Calculated properties

Within r²SCAN, PbBr2 (space group P42/mnm, #136) is found to have a crystal density of 5.264 g/cm3, a nearest-neighbor distance averaged over all atoms of 3.030 Å, a cell length a of 7.115 Å, a lattice constant c of 4.574 Å and a mean distance between the bromine site and the 2 closest atoms of 3.035 Å. Measurements on PbBr2 (Pnma) find a density of 6.66 g/cm³ (298 K).
GaAlO3 (space group R3c, #161) (uniaxial [0001] strain of -2%) was studied in PBE, where its average volume per atom equals 9 Å^3/atom.
Within PBE, TaNbAsP (space group Imm2, #44) (+1.5% isotropic strain within the (001) plane) (remark: doubtful: the average over energy may be far from the value at the Fermi level itself, and can even change the other way) is found to have a density of states N(E) averaged over approximately E_F ± 0.2 eV of 0.174 states/eV per atom.
Within PBEsol, C14 Laves phase TiFe2 (space group P63/mmc, #194) (+2% isotropic strain within the (11-20) plane) (remark: doubtful) is found to have an E_strained − E_unstrained of 9.318 meV atom⁻¹.
spinel MgIn2O4 (space group Fd-3m) was studied in LDA, where its computed minimum direct energy gap equals 1.893 eV.
Co2HfGe2 (space group Pbcm) was studied in PBE, where its E_f equals -0.5 eV per atom.
Within PBE, ZrTiO4 (space group Pmn21, #31) (uniaxial [100] strain of +3%) is found to have a cell length a of 4.047 Å, a lattice parameter b of 6.326 Å, a lattice constant c of 9.117 Å, a crystal density of 2.889 g/cm3, a nearest-neighbor distance averaged over all atoms of 1.901 Å and a shortest Zr nearest-neighbour distance of 1.980 Å. As measured, unstrained ZrTiO4 (orthorhombic, Pbcn) has a density of 5.15 g/cm³ (theoretical density from unit cell).
Within PET-MAD-S 1.6 (machine-learned potential), NaCl-type LiBr is found to have a bulk modulus B_0 of 28 GPa. Measurements on it find a bulk modulus of 23.8 GPa (NaCl structure, 298 K, adiabatic).